NaCu$_{2}$PaCl$_{8}$ [P$\bar{1}$] by HSE06 => computed monolayer band gap 2.08 eV
clinoenstatite (MgSiO$_{3}$) [P2$_{1}$/c], N at the O position, at (0.39, 0.22, 0.51), Wyckoff 4e, for the growth condition that minimizes the defect's E$_{f}$ by r²SCAN with HSE06 band edges => E$_{form}$ at the VBM (q = +1) 1.36 eV, E$_{form}$ at the VBM (q = 0) 2.21 eV, E$_{form}$ at the VBM (q = -1) 5.06 eV
Si2SeS3 [Cm], interstitial H by DD-RSH-CAM => E(+/−) - E$_{VBM}$ 2.65 eV, E$_{CBM}$ - E(+/−) 1.81 eV
CuAu-I ordered In$_{0.5}$Ga$_{0.5}$As, defect pair of S at the As position and an In-site vacancy, ordered alloy by HSE06 (remark: shallow levels aren't counted) => maximum stable defect charge q 0 e, minimum stable charge -2 e
layered perovskite Ca$_{2}$Nb$_{2}$O$_{7}$ [P2$_{1}$], (10$\bar{1}$)-oriented surface, outermost layer O, subsurface O and Ca by r2SCAN => surface energy γ 1.12 J m⁻²
In$_{2}$AlN$_{3}$ [Cmc2$_{1}$], O at the N position, site multiplicity 8, Wyckoff letter b, coordinates 0.15, 0.18, 0.6 by r²SCAN with HSE06 band edges => E(+/0) - E$_{VBM}$ 2.04 eV, E$_{CBM}$ - E(+/0) 0.02 eV
ZnInGaO$_{4}$ [R3m], Cr at the Ga position, in the growth regime where the defect forms most readily by r²SCAN with HSE06 band edges => defect formation energy at mid-gap 0.57 eV
CsSbPo$_{2}$ [P2$_{1}$/c], interstitial Cs by HSE06 => E(+/0) - E$_{VBM}$ 0.75 eV, E$_{CBM}$ - E(+/0) 0.00 eV
DyBi$_{2}$O$_{4}$I [P4/mmm], Fe at the Dy position, in the growth regime where the defect forms most readily by r²SCAN with HSE06 band edges => defect formation energy at mid-gap 1.84 eV
Rb$_{4}$CuSi$_{2}$O$_{7}$ [P$\bar{1}$], (10$\bar{1}$)-oriented surface, outermost layer Rb, subsurface Rb and 2 O by r2SCAN => shift of the outer Rb atoms toward the vacuum, relative to the slab midplane -0.19 angstrom
K$_{2}$UO$_{4}$ [I4/mmm], interstitial K by r²SCAN with HSE06 band edges => E(+/0) - E$_{VBM}$ 2.81 eV, E$_{CBM}$ - E(+/0) 1.11 eV
Y$_{3}$Mg$_{3}$IrPdCu [P$\bar{6}$], (0001)-oriented surface, outermost layer Mg$_{3}$IrPd, subsurface Y$_{3}$Cu and, on the other side, outermost layer Y$_{3}$Cu, subsurface Mg$_{3}$IrPd by r2SCAN => surface energy averaged over both terminations 1.21 J m⁻², isotropic part of the mean tensile surface stress 0.8 N/m